First-principles data

When Ta3Ti2W3 in Immm (+1.6% uniaxial strain along [001]) is calculated with vdW-DF-cx, the electronic DOS in a window of about ±0.2 eV centered on the Fermi energy is 1.066 states/eV per atom.
We ran HSE06 on KHBr2 in I4/mcm, No. 140 and found that its cell length a is 7.418 angstrom, its cell length c is 8.395 angstrom, its ρ_calc is 2.874 g/cm^3, its average nearest-neighbor distance ⟨d_NN⟩ is 2.144 angstrom, its shortest bond length from K to its first coordination sphere is 3.484 angstrom and its longest K–X distance (X = first-shell neighbor) is 3.484 angstrom.
When Ti5Pt in Cmmm, No. 65 is calculated with PBEsol, the atomic volume is 16 Å3/atom.
When CuMn2GeO6 in R3, No. 146 is calculated with r2SCAN, the magnetization M is 0.1 μB per atom.
When MnFe3Pd3Ni in Pmm2, No. 25 (at 4 GPa) is calculated with r2SCAN, the cell length a is 2.702 angstrom, the lattice parameter b is 3.616 angstrom, the cell length c is 10.75 angstrom, the ρ_calc is 9.495 g/cm^3, the average nearest-neighbor distance ⟨d_NN⟩ is 2.597 angstrom and the shortest bond length from Fe to its first coordination sphere is 2.549 angstrom.
When Cs3TaSeTe3 in R3m, No. 160 is calculated with r2SCAN (remark: without LO-TO splitting), the maximum zone-center phonon frequency (no LO-TO splitting) is 284 cm^-1.
We ran optPBE-vdW on Pt2Cu7 in Immm, No. 71 and found that its electronic DOS in a window of about ±0.2 eV centered on the Fermi energy is 0.453 states/eV per atom.
When Mo6Al7 in R-3m (+2% uniaxial strain along [0001]) is calculated with EAM (force field) (remark: doubtful: it relaxed to a cell whose proportions differ from the given one's by over 8%), the atomic volume is 16 Å3/atom.
We ran PBEsol on Mg2TeO5 in Cmcm, No. 63 and found that its heat of formation is -2.0 eV/atom.
We ran r2SCAN on LaCuSb in P63/mmc and found that its electronic DOS in a window of about ±0.4 eV centered on the Fermi energy is 0.168 states/eV per atom.
When W in Im-3m is calculated with WC, the electronic DOS in a window of about ±0.2 eV centered on the Fermi energy is 0.464 states/eV per atom and the Fermi-surface average of v_F is 8.031 10⁵ m/s.
We ran r2SCAN+SOC on Lu3O in P6_3/mcm, No. 193 and found that its atomic volume is 21 Å3/atom.
When Li5AgS4 in C2/m, No. 12 is calculated with r2SCANh, the computed lowest direct band-gap energy E_dir is 1.526 eV and the median energy of optical transitions is 2.754 eV.
We ran PBEsol on AlGaO3 in C2/c, No. 15 (in the ScGaO3 lattice) and found that its harmonic average of the effective mass of holes over crystal directions is 2.648 m_0.
When Mg4Co8Al3Si in Pm-3m, No. 221 is calculated with PBEsol (remark: doubtful), the electronic DOS in a window of about ±0.4 eV centered on the Fermi energy is 0.813 states/eV per atom.
We ran HSE06 on Ca3MgO in Pm-3m, No. 221 and found that its heat of formation is -1.1 eV/atom.
We ran r2SCAN+rVV10 on hcp Rh in P6_3/mmc, No. 194 (remark: doubtful) and found that its Fermi-surface average of v_F is 3.949 10⁵ m/s.
We ran MACE-MPA-0 (machine-learned potential) on Bi2Te3O10 in C2/c, No. 15 ((001)-plane biaxial strain: -1.5%) (remark: doubtful: it relaxed to a cell whose proportions differ from the given one's by over 8%) and found that its atomic volume is 17 Å3/atom.
When Co3Pt2 in P-3m1, No. 164 is calculated with EAM (force field), the single-crystal elastic constant C44 is 63.72 GPa, the Voigt-Reuss-Hill Poisson ratio ν_VRH is 0.369, the v_L (polycrystal) is 4.541 km s⁻¹, the polycrystalline transverse sound velocity is 2.071 km s⁻¹ and the Θ_D (elastic) is 296.3 K.
We ran SevenNet-l3i5 (machine-learned potential) on Nb2V2PdIn in Cmm2, No. 35 (under uniaxial strain of -2.4% in the [010] direction) (remark: doubtful: it relaxed to a cell whose proportions differ from the given one's by over 8%) and found that its E(ε) − E(0) is 2.861 meV per atom and its stress along the uniaxial loading direction (positive for tension) is -2.252 GPa.
We ran sX-LDA on Pb2SnS3 in Pmmn, No. 59 ((001)-plane biaxial strain: +1%) and found that its computed band gap is 0.9 eV.
We ran r2SCAN on Cd5S2Se3 in I4/mmm and found that its atomic volume is 22 Å3/atom.
We ran HSE06 on CdS in P3m1, No. 156 and found that its heat of formation is -0.7 eV/atom. Experiment gives CdS (hexagonal, P63mc) a formation enthalpy of -161.9 kJ/mol.
When PbFe2F6 in P-31m, No. 162 is calculated with PBEsol, the electronic DOS in a window of about ±0.2 eV centered on the Fermi energy is 0.826 states/eV per atom, the spin polarisation of the electronic states near the Fermi level is -100 % and the highest spin moment of any atom is 3.643 Bohr magnetons.
When Co2PdNi3 in P2/m, No. 10 is calculated with EAM (force field) (remark: without LO-TO splitting), the maximum zone-center phonon frequency (no LO-TO splitting) is 297 cm^-1.
When Y2IrNi3 in R-3m, No. 166 is calculated with r2SCAN, the electronic DOS in a window of about ±0.2 eV centered on the Fermi energy is 0.892 states/eV per atom.
When CdHgZn4S6 in P3m1, No. 156 is calculated with HSE06 (remark: doubtful: it includes the strain energy of another functional's geometry), the heat of formation is -0.8 eV/atom.
When TaMoRuCo4Rh in Amm2, No. 38 (under uniaxial strain of -3% in the [100] direction) is calculated with HISS, the computed band gap is 0.0 eV.
We ran r2SCAN on a two-dimensional crystal of ordered MoS1.5Te0.5 and found that its average nearest-neighbor distance ⟨d_NN⟩ is 2.455 angstrom, its thickness excluding van der Waals radii is 3.479 angstrom, its cell length a is 3.274 angstrom, its lattice parameter b is 5.636 angstrom and its average Mo-site bond length (6 nearest neighbors) is 2.488 angstrom.
We ran BEEF-vdW on RhCuSn3 in I4mm, No. 107 and found that its electronic DOS in a window of about ±0.2 eV centered on the Fermi energy is 0.612 states/eV per atom.
We ran HSE06 on CrPb2 in P6222 and found that its highest spin moment of any atom is 4.178 Bohr magnetons.
We ran HISS+SOC on ZnSnS in P2_1/m, No. 11 (in the HgSnS lattice) and found that its computed band gap is 0.0 eV.